Q: What does a hydrogen-like model (on r²SCAN's band mass) give for the point defect H_i in TlAgS in Pnma (remark: a hydrogen-like estimate)?
A: The defect's donor level, below the conduction-band bottom is 0.01 eV and the defect's deepest level, from the nearer band edge is 0.01 eV.

Task: estimate the r²SCAN+rVV10 result for the (11-1) surface of BiScS2 in P21/m.
Answer: work function 4.36 eV

Q: What does DFT (r2SCAN) give for Ba8Zn7Mo(CO3)8F16 in Pm (remark: the magnetic order is undecided)?
A: The largest atomic moment is 1.10 μB, the magnetisation is 0.03 T and the lead of parallel spins over the best other order is 0.0 meV per magnetic atom.

Task: estimate the r²SCAN with spin-orbit coupling result for PbGe3Se4 in Pm.
Answer: overall share of the conduction edge's spins on one axis in r2SCAN 61 % and valley splitting of the valence edge in r2SCAN 0.000 meV

Q: What does DFT (r2SCAN) give for a (201)-oriented surface of Hf4C2O in C2/m?
A: The surface energy is 1.91 J/m².

Q: What does DFT (r2SCAN) give for ScSbSe in P4/nmm?
A: The density is 5.59 g/cm³, the energy above competing phases is 103 meV/atom, the cohesive energy is 4.27 eV/atom and the states at Fermi level is 0.42 per eV per atom.

Task: estimate the PBE0 result for Ba16Hf7RuO32 in P4/mmm.
Answer: energy of formation -3.12 eV per atom

Q: What does r²SCAN+U+rVV10 give for Mg4NiO4(OH)2 in P-3m1 (remark: the magnetic order is undecided)?
A: The net moment is 0.15 μB per atom.

Q: What does band alignment in G0W0 (on r²SCAN's bands) give for a (11-20)-oriented surface of Li2SiF6 (lithium silicofluoride) in P321?
A: The ionisation energy by G0W0 is 12.51 eV and the electron affinity by G0W0 at the most stable face is -1.94 eV.

Task: estimate the r²SCAN+D4 result for Er2PCl2 in P-3m1.
Answer: energy of formation -2.28 eV per atom

Q: What does DD-r²SCANH with spin-orbit coupling give for paralstonite barium calcium carbonate?
A: The theoretical band gap is 8.45 eV.

Task: estimate the DFT (r2SCAN) result for SrMnSi2 in Cmcm.
Answer: largest atomic moment 3.71 μB, magnetisation 0.00 T, size of the spin polarisation at Fermi level 0.00 % and lead of parallel spins over the best other order -145 meV per magnetic atom